Hg$_{2}$ClI (I4mm, no. 107), +1% [110] uniaxial strain / r2SCAN+D3(BJ) / lattice parameter a: 4.778 angstrom / lattice parameter c: 11.31 angstrom / ρ$_{calc}$: 7.247 g cm⁻³ / average nearest-neighbor distance ⟨d$_{NN}$⟩: 2.565 angstrom / d$_{min}$(I–first shell): 2.722 angstrom / largest I–ligand distance in the first coordination shell: 2.722 angstrom